DFT results

At the one-shot HSE06 on r2SCAN+rVV10 orbitals and geometries level, a free-standing (001) film of 4 cation layers cut from tetragonal (P42/nmc) Hf0.5Zr0.5O2 (indexed on a 3.6 × 3.6 × 5.2 Å cell, Hf and Zr in alternate planes, with 2 H2O taken up on each face per 26 Å² cell) (remark: this method missed its lab check; it may have no barrier to the lower form; sensitive to the arrangement of H; only metastable; the k-mesh can miss a band edge) shows an ionisation energy (from the bulk band edge, face with the higher vacuum level) of 6.74 eV and an ionisation energy (from the bulk band edge, face with the lower vacuum level) of 6.17 eV.
At the one-shot HSE06 on r2SCAN+rVV10 orbitals and geometries level, a substrate-free HfO$_2$ film with a thickness of 8 cation layers, cut parallel to the (110) plane of the polar Pca21 crystal (polar axis along c, 3 NH$_3$ adsorbed on each surface per 36 Å² cell) (remark: not checked against measurements; some molecules are loosely bound and turn easily; sensitive to the arrangement of H; the k-mesh can miss a band edge) shows an ionisation energy (mean of both faces) of 5.95 eV, an electron affinity (mean of both faces) of 0.75 eV and a computed band gap (counting any surface states) of 5.20 eV.
At the r2SCAN+rVV10 level, c-CeO$_2$(110) (fluorite, Fm-3m, free-standing slab, 8 cation layers) (42 Å² surface cell, 2 HF added to each of the top and bottom faces) (remark: not checked against measurements; sensitive to the arrangement of H; the k-mesh can miss a band edge) shows an ionisation energy (face with the higher vacuum level) of 8.58 eV, an ionisation energy (face with the lower vacuum level) of 6.68 eV, an electron affinity (face with the higher vacuum level) of 6.50 eV, an electron affinity (face with the lower vacuum level) of 4.60 eV and a computed band gap (counting any surface states) of 2.08 eV.
At the HSE06 on r2SCAN+rVV10 geometries level, a free-standing (010) film of 6 cation layers cut from monoclinic (P21/c) ZrO2 (with 1 HF taken up on each face per 27 Å² cell) (remark: not checked against measurements; sensitive to the arrangement of H; the k-mesh can miss a band edge) shows an ionisation energy (mean of both faces) of 8.64 eV, an electron affinity (mean of both faces) of 3.19 eV and a computed band gap (counting any surface states) of 5.45 eV.
At the one-shot HSE06 on r2SCAN+rVV10 orbitals and geometries level, a substrate-free HfO$_2$ film with a thickness of 6 cation layers, cut parallel to the (100) plane of the polar Pca21 crystal (polar axis c, 1×2 cell, bare, doped with 1 Ti for Hf per 51 Å² cell, dopants in the second cation layer) (remark: not checked against measurements; the k-mesh can miss a band edge) shows an ionisation energy (face near the dopants) of 8.41 eV, an ionisation energy (far face) of 8.42 eV, an electron affinity (face near the dopants) of 3.40 eV, an electron affinity (far face) of 3.41 eV and a computed band gap (counting any surface states) of 5.01 eV.
According to r2SCAN+rVV10, an isolated AlN(11-20) slab of 16 cation planes built from the P6_3mc wurtzite phase (uncovered surfaces) (remark: not checked against measurements; the k-mesh can miss a band edge) has an ionisation energy (mean of both faces) of 6.11 eV, an electron affinity (mean of both faces) of 2.35 eV and a computed band gap (counting any surface states) of 3.76 eV.
According to one-shot HSE06 on r2SCAN+rVV10 orbitals and geometries, a free-standing rutile (P42/mnm) SnO$_2$(110) slab with 3 cation layers (uncovered surfaces) (remark: not checked against measurements; the k-mesh can miss a band edge) has an ionisation energy (mean of both faces) of 8.41 eV.
According to r2SCAN+rVV10, an isolated slab of 6 cation layers cleaved from bulk α-Al$_2$O$_3$ (corundum, R-3c) along the (11-20) plane (Miller indices referred to a 4.8 × 4.8 × 13.0 Å cell, 4 HF adsorbed per 36 Å² surface cell on each side) (remark: the same calculation in HSE06 missed its lab check; some molecules are loosely bound and turn easily; sensitive to the arrangement of H; the k-mesh can miss a band edge) has an ionisation energy (from the bulk band edge, mean of both faces) of 8.04 eV.
At the HSE06 on r2SCAN+rVV10 geometries level, a free-standing slab model of the anatase (I41/amd) TiO$_2$ (110) surface containing 12 cation layers (uncovered surfaces) (remark: this method missed its lab check; the k-mesh can miss a band edge) shows an ionisation energy (from the bulk band edge, mean of both faces) of 8.02 eV.